Simulation summary

r2SCAN with semicore states gives an O atom (bonded to 2 Ga and 1 Zn at 1.85 to 1.99 Å) in amorphous Ga-Zn oxide (Ga:Zn = 1:1) (defect-free, quenched sample 5) (remark: such values missed their lab check; a learned potential made the glass) a quadrupole coupling C_Q of ¹⁷O of 5.07 MHz. r2SCAN+rVV10 gives the reaction Ge-Ge + H2O → Ge-OH + H-Ge of one molecule with one Ge-Ge bond in a-GeSe (site picked for a low transition state and a low product: 2.59 Å bond, attacked Ge coordinated by 2 Se and 1 Ge, leaving Ge coordinated by 3 Se and 1 Ge at 107°, 116°, 122° to the bond) (remark: a learned potential made the glass) a zero-point correction to the energy of the molecule beside the bond before it reacts (relative to the free gas and the empty glass) of 0.06 eV and a zero-point correction to the reaction energy (from the free gas and the empty glass) of -0.02 eV.